DFT results

The etch step (*Ge)(*GeH)(*Si)Si(OH) + HF(g) + H2O(g) → (*Ge)(*Si)SiF(OH) + *GeH2 + H2O(g) (HF breaking the Si-Ge dimer bond, with H2O as the proton's relay) on Si₀.₅Ge₀.₅(100) surface with OH on the Si atom and H on the Ge atom of every dimer, on alternating sides of the dimer row (Si site with initial bond lengths Si–O 1.66 Å, Si–Si 2.36 Å, Si–Ge 2.40 and 2.46 Å, cleavage of the 2.46 Å bond, 1.22 nm² surface cell) was studied in r2SCAN+rVV10 (remark: one random arrangement of the alloy), where its E_coads(with ZPE) − E_coads(without ZPE) for both molecules before reaction equals 0.21 eV and its ZPE correction to the reaction energy (separated reactants → separated products) equals 0.03 eV.